{"compound": "cesium magnesium cadmium silicide (Cs4MgCdSi2)", "space_group": "C2/m", "method": "WC", "theoretical smallest direct gap [eV]": 0.281}
{"compound": "C16H11BrO", "space_group": "P21/c", "system": "at 1 GPa", "method": "DD-PBE0+SOC", "theoretical smallest direct gap [eV]": 3.558}
{"compound": "C2H12Ga2N2", "space_group": "P21/c", "system": "+1.5% shear strain between [001] and [010]", "method": "HSE06+D3", "theoretical smallest direct gap [eV]": 6.118, "energy relative to the unstrained cell [meV/atom]": -0.007, "shear stress [GPa]": 0.124}
{"compound": "Au2SiSe2S", "space_group": "Cmc21", "method": "PBEsol+D3(BJ)", "theoretical smallest direct gap [eV]": 1.257}